1. encounter complex for gas-phase conversion of PtCl2(CO)2 and Al(C2H5)3 into Pt(C2H5)Cl(CO)2 and Al(C2H5)2Cl by ligand exchange, singlet: ωB97X-D3(BJ) Pt–Cl separation for the bond that undergoes scission in the reaction 2.30 angstrom, Mayer bond order (MBO) of the Pt–Cl bond cleaved during the reaction 0.65, Al–C separation for the bond that undergoes scission in the reaction 1.97 angstrom, Mayer bond order (MBO) of the Al–C bond cleaved during the reaction 1.02, r(Pt–C) for the bond made in the reaction 3.69 angstrom, Mayer bond index of the Pt-C bond that the reaction creates 0.00